{"compound": "Pd2SnP(100) surface", "space_group": "Pnma", "system": "13.8 Å film", "method": "GGA-PBEsol", "surface energy γ [J/m2]": 1.06}
{"compound": "NiCuAl2(110) surface", "space_group": "Fm-3m", "system": "10.3 Å film", "method": "DFT-LDA", "remark": "doubtful", "density of states N(E) averaged over approximately EF ± 0.2 eV [states/eV per atom]": 0.335}
{"compound": "SnPtGe", "space_group": "F-43m", "method": "GGA-PBEsol", "density of states N(E) averaged over approximately EF ± 0.2 eV [states/eV per atom]": 0.404, "Fermi-surface average of vF [10⁵ m/s]": 7.805, "Voigt–Reuss–Hill shear modulus [GPa]": 17.81, "E_VRH [GPa]": 50.84, "c11 [GPa]": 150.2, "c12 [GPa]": 100.1}
{"compound": "Cs2ZnSi", "space_group": "Cmcm", "system": "neutral cesium-site vacancy, 32-atom cell, from the pure elements", "method": "GGA-PBEsol", "E_f [eV]": 0.86}
{"compound": "Hf2NbMn8Al", "space_group": "P3m1", "method": "GGA-PBEsol", "density of states N(E) averaged over approximately EF ± 0.4 eV [states/eV per atom]": 1.220, "spin polarization ratio near the Fermi energy [%]": 2.75, "maximum spin magnetic moment on a single atom [Bohr magnetons]": 0.525}
{"compound": "BaTiV2O8(10-10) surface", "space_group": "P-3m1", "system": "14.3 Å film", "method": "r2SCAN+D3(BJ)", "electron affinity χ [eV]": 5.50}
{"compound": "NaLi2Lu3Rh3Sb3", "space_group": "Imm2", "method": "WC", "remark": "doubtful", "direction-averaged hole mass mh (harmonic mean) [m_0]": 0.234}
{"compound": "Cd5ZnSe6", "space_group": "P3m1", "system": "neutral selenium-site vacancy (site 1 of 6), 36-atom cell, from the pure elements", "method": "OFR2", "remark": "doubtful: it includes the strain energy of another functional's geometry", "E_f [eV]": 3.05}
{"compound": "FePt2(10-10) surface", "space_group": "P-62m", "system": "19.1 Å film", "method": "r2SCAN+rVV10", "WF [eV]": 5.13}
{"compound": "V5MnSi2", "space_group": "P-4m2", "method": "r²SCAN", "mean atomic volume [Å³/atom]": 12.3}
{"compound": "CoPtCu2", "space_group": "P4mm", "system": "(110) surface, 3.8 Å film", "method": "GGA-PBEsol", "surface energy γ [J/m2]": 2.20}
{"compound": "InGaNAs(110) surface", "space_group": "Pmc2_1", "system": "9.9 Å film", "method": "r2SCAN+D4", "surface energy γ [J/m2]": 0.84}
{"compound": "Ba2TiNbO6", "space_group": "Fm-3m", "system": "substitutional cadmium on the titanium site, 1 in 4", "method": "r²SCAN", "substitutional energy [eV]": 4.63}
{"compound": "CsNa2H2F", "space_group": "Immm", "system": "(010) surface, 9.2 Å film", "method": "HISS+SOC", "calculated smallest valence-to-conduction band gap at the same k-point [eV]": 4.278}
{"compound": "LaAu6(100) surface", "space_group": "C2/c", "system": "7.7 Å film", "method": "r²SCAN", "remark": "doubtful", "density of states N(E) averaged over approximately EF ± 0.2 eV [states/eV per atom]": 0.265}
{"compound": "Rh5NiIn6", "space_group": "P2/m", "system": "neutral nickel on the indium site (next to 6 In, 2 Ni and 6 Rh), 24-atom cell, from the pure elements", "method": "MACE-MPA-0 (machine-learned potential)", "remark": "doubtful", "E_f [eV]": 1.26}
{"compound": "KSnBr3", "space_group": "Cmcm", "method": "HISS", "calculated smallest valence-to-conduction band gap at the same k-point [eV]": 3.120, "direction-averaged hole mass mh (harmonic mean) [m_0]": 0.518}
{"compound": "Ba2ZnIn(110) surface", "space_group": "Fm-3m", "system": "14.5 Å film", "method": "AM05", "density of states N(E) averaged over approximately EF ± 0.2 eV [states/eV per atom]": 0.856}
{"compound": "PdAl6Ge2", "space_group": "P31m", "system": "neutral germanium-site vacancy, 27-atom cell, from the pure elements", "method": "HSE", "remark": "doubtful: it includes the strain energy of another functional's geometry", "E_f [eV]": 0.55}
{"compound": "InAl2NP2", "space_group": "Imm2", "system": "(100) surface, 7.5 Å film", "method": "HSE12s", "calculated smallest valence-to-conduction band gap at the same k-point [eV]": 2.489}
{"compound": "Ag2V2TiS6(110) surface", "space_group": "C2/m", "system": "9.5 Å film", "method": "GGA-PBEsol", "density of states N(E) averaged over approximately EF ± 0.2 eV [states/eV per atom]": 0.377}
{"compound": "ordered Sc0.25Ga0.25Al0.25In0.25N", "space_group": "Pm", "method": "GW (G0W0 from PBEsol)", "calculated bandgap energy [eV]": 2.84}
{"compound": "Zn5Se2Te3", "space_group": "Imm2", "system": "(100) surface, 6.3 Å film", "method": "GGA-PBEsol", "electron affinity χ [eV]": 3.75}
{"compound": "Na5CuO2S", "space_group": "P4/mmm", "method": "DD-r2SCANH", "calculated widest DOS gap near the Fermi level EF [eV]": 4.431, "calculated E_gap (HOMO-LUMO) [eV]": 4.431}
{"compound": "Li4SrBi2(10-10) surface", "space_group": "R-3m", "system": "4.1 Å film", "method": "GGA-PBEsol", "mean nearest-neighbour distance [Å]": 2.746, "vertical distance between the film's topmost and bottommost nuclei [Å]": 4.334, "minimum atomic pair distance r_min [Å]": 2.536}
{"compound": "RuAg2S2F4", "space_group": "C2/m", "method": "r2SCAN+rVV10", "magnetic moment per atom [μB/atom]": 0.16}
{"compound": "Rh3NiAl4", "space_group": "P4/mmm", "system": "neutral aluminum on the nickel site, 32-atom cell", "method": "BEEF-vdW", "density of states N(E) averaged over approximately EF ± 0.4 eV [states/eV per atom]": 0.349}
{"compound": "ordered Zr0.5Ti0.5Mn2", "system": "thin (10-10)-oriented layer, about 12 Å thick", "method": "HSE", "density of states N(E) averaged over approximately EF ± 0.2 eV [states/eV per atom]": 0.598}
{"compound": "VRh4Pt4", "space_group": "I4/mmm", "method": "r2SCAN+SOC", "remark": "doubtful: it includes the strain energy of another functional's geometry", "enthalpy of formation [eV per atom]": -0.30}
{"compound": "Nb2MnSi2", "space_group": "P4/mbm", "system": "substitutional antimony on the silicon site, 1 in 12", "method": "r²SCAN", "remark": "not the ground state", "density of states N(E) averaged over approximately EF ± 0.4 eV [states/eV per atom]": 0.448, "spin polarization ratio near the Fermi energy [%]": 28.88, "total magnetic moment per cell [Bohr magnetons]": 18.85, "maximum spin magnetic moment on a single atom [Bohr magnetons]": 3.527}
{"compound": "In4Al2NP5", "space_group": "Pm", "system": "substitutional tin on the phosphorus site (site 4 of 5), 1 in 10", "method": "r²SCAN", "remark": "doubtful", "substitutional energy [eV]": 2.34}
{"compound": "rock-salt PuS", "system": "substitutional nitrogen on the sulfur site, 1 in 16", "method": "r²SCAN", "density of states N(E) averaged over approximately EF ± 0.4 eV [states/eV per atom]": 1.143, "spin polarization ratio near the Fermi energy [%]": 77.05, "total magnetic moment per cell [Bohr magnetons]": 89.44, "maximum spin magnetic moment on a single atom [Bohr magnetons]": 4.994}